{"compound": "amorphous InGaZnO4 of low density (5.53 g/cm³)", "system": "In atom (bonded to 4 O; 3.29 Å from the defect) at an O vacancy holding one H (charge -1; as H on metal; the missing O was bonded to 1 In, 1 Ga and 2 Zn; nearest metals Ga at 1.9 Å, Zn at 2.0 Å, In at 2.2 Å, Zn at 2.7 Å and Ga at 3.5 Å)", "method": "r2SCAN", "remark": "such values missed their lab check, which had only other elements; a learned potential made the glass; it may ionize in a larger cell; metals trap two of the electrons, and in HSE06 such forms are almost never as stable as charge +1", "C_Q (e²qQ/h) of ¹¹⁵In [MHz]": -197, "asymmetry η_Q of the quadrupole coupling tensor": 0.68}